DFT results

1. Mg diffusion along the Σ3 (112)[1-10] symmetric tilt grain boundary in bcc Mo: r2SCAN meta-GGA (remark: this method missed its lab check) migration barrier of the pair of substitutional Mg and a vacancy on Mo sites (along [1-10]) 1.51 eV, migration barrier of the pair of substitutional Mg and a vacancy on Mo sites (along [11-1]) 1.33 eV